DFT results

formula; symmetry; functional; result
BaAgGa₂Si; Imm2, orthorhombic; r²SCAN; "states at the Fermi level per eV per atom of its element (Ba 5d) 0.32; states at the Fermi level per eV per atom of its element (Ag 4d) 0.063; states at the Fermi level per eV per atom of its element (Ga 4s) 0.044; states at the Fermi level per eV per atom of its element (Ga 4p) 0.28; states at the Fermi level per eV per atom of its element (Si 3p) 0.28"
Zr4SnC2Bi; P-6m2; r²SCAN; "states at the Fermi level per eV per atom of its element (Zr 4d) 0.61; states at the Fermi level per eV per atom of its element (Sn 5s) 0.034; states at the Fermi level per eV per atom of its element (Sn 5p) 0.31; states at the Fermi level per eV per atom of its element (C 2p) 0.069; states at the Fermi level per eV per atom of its element (Bi 6s) 0.031; states at the Fermi level per eV per atom of its element (Bi 6p) 0.42"
Sr3Ni2Sn4; C2/m; r²SCAN; "states at the Fermi level per eV per atom of its element (Sr 4d) 0.44; states at the Fermi level per eV per atom of its element (Ni 3d) 0.64; states at the Fermi level per eV per atom of its element (Sn 5s) 0.046; states at the Fermi level per eV per atom of its element (Sn 5p) 0.45"
ScRu2Ga; P4/mmm; r²SCAN; "states at the Fermi level per eV per atom of its element (Sc 3d) 0.20; states at the Fermi level per eV per atom of its element (Ru 4d) 1.25; states at the Fermi level per eV per atom of its element (Ga 4s) 0.021; states at the Fermi level per eV per atom of its element (Ga 4p) 0.18"
CsCa3Cu4Cl12; R32; r2SCAN+U+rVV10; "states at the Fermi level per eV per atom of its element (Ca 3d) 0.055; states at the Fermi level per eV per atom of its element (Cu 3d) 2.17; states at the Fermi level per eV per atom of its element (Cl 3p) 0.33"
YMgGa3; Cmcm; r²SCAN; "states at the Fermi level per eV per atom of its element (Y 4d) 0.75; states at the Fermi level per eV per atom of its element (Ga 4s) 0.029; states at the Fermi level per eV per atom of its element (Ga 4p) 0.30"
La₂Ir₃CuGe₄; P-4m2, tetragonal; r²SCAN; "states at the Fermi level per eV per atom of its element (La 5d) 0.63; states at the Fermi level per eV per atom of its element (La 4f) 0.077; states at the Fermi level per eV per atom of its element (Ir 5d) 0.52; states at the Fermi level per eV per atom of its element (Cu 3d) 0.13; states at the Fermi level per eV per atom of its element (Ge 4s) 0.025; states at the Fermi level per eV per atom of its element (Ge 4p) 0.38"
Tl₂MnSb₂S₆; C2/m, monoclinic; r2SCAN+rVV10; "states at the Fermi level per eV per atom of its element (Tl 6s) 0.040; states at the Fermi level per eV per atom of its element (Tl 6p) 0.12; states at the Fermi level per eV per atom of its element (Mn 3d) 0.49; states at the Fermi level per eV per atom of its element (Sb 5s) 0.33; states at the Fermi level per eV per atom of its element (Sb 5p) 0.027; states at the Fermi level per eV per atom of its element (S 3p) 0.46"
Sc₂RhPt₅; Pbam, orthorhombic; r²SCAN; "states at the Fermi level per eV per atom of its element (Sc 3d) 0.34; states at the Fermi level per eV per atom of its element (Rh 4d) 1.28; states at the Fermi level per eV per atom of its element (Pt 5d) 0.73"
NbPd₅As; P4/mmm, tetragonal; r²SCAN; "states at the Fermi level per eV per atom of its element (Nb 4d) 1.96; states at the Fermi level per eV per atom of its element (Pd 4d) 0.30; states at the Fermi level per eV per atom of its element (As 4s) 0.098; states at the Fermi level per eV per atom of its element (As 4p) 0.42"
Ba₂Pt₃ZnGa₄; P-4m2, tetragonal; r²SCAN; "states at the Fermi level per eV per atom of its element (Ba 5d) 0.54; states at the Fermi level per eV per atom of its element (Pt 5d) 0.27; states at the Fermi level per eV per atom of its element (Zn 3d) 0.014; states at the Fermi level per eV per atom of its element (Ga 4s) 0.059; states at the Fermi level per eV per atom of its element (Ga 4p) 0.62"
La4FeIn; Immm; r²SCAN; "states at the Fermi level per eV per atom of its element (La 5d) 0.80; states at the Fermi level per eV per atom of its element (La 4f) 0.093; states at the Fermi level per eV per atom of its element (Fe 3d) 0.45; states at the Fermi level per eV per atom of its element (In 5s) 0.023; states at the Fermi level per eV per atom of its element (In 5p) 0.35"